v2-sregTM run on Mg2YNi, (001) film, about 12 Å thick (on the ordered crystal's own axes) finished: work function φ = 3.30 eV